Na$_{5}$NbO$_{5}$ (space group No. 15) / r2SCAN / magnetic moment per atom: 0.00 Bohr magnetons per atom
ZnGeN2 (space group Pmc21) / r2SCAN / magnetic moment per atom: 0.00 Bohr magnetons per atom